formula; space group; case; theory; density of states within about 0.2 eV of the Fermi level [states/eV per atom]
HfZrTa2Se8; C2/m; sheet, 1 layer; optB88-vdW; 0.383